Zr_Al in IrAl(110) (Al/Ir-terminated, site depth 4.4 Å) was studied in rev-vdW-DF2, where its vertical position of Zr above the clean surface's outermost atoms equals -4.32 Å, its displacement Δr of Zr from its nominal lattice site equals 0.08 Å, its Zr–Ir NN distance equals 2.64 Å, its Zr–Al NN distance equals 2.99 Å, its net Bader charge of Zr equals 1.63 e and its maximum host-atom displacement equals 0.17 Å.